1. niobium boride Nb3B2 (No. 127): BLYP mean density of states in a window of roughly ±0.4 eV centred on EF 0.324 states/eV per atom
2. scandium indium telluride Sc10In3Te3 (No. 189): HSE12s mean density of states in a window of roughly ±0.4 eV centred on EF 0.610 states/eV per atom
3. Ge2MnTe4 (No. 166), substitutional Sn on the Mn site, site fraction 1/4: r2SCAN meta-GGA mean density of states in a window of roughly ±0.4 eV centred on EF 0.370 states/eV per atom, spin polarisation near the Fermi level 32.60 %, net spin magnetisation per cell 10.47 Bohr magnetons, maximum site-projected spin moment 4.038 Bohr magnetons
4. hafnium zirconium nitride Hf2ZrN2 (No. 160), substitutional C on the N site (next to 3 Hf and 3 Zr), site fraction 1/14: v2-sregTM mean density of states in a window of roughly ±0.4 eV centred on EF 0.418 states/eV per atom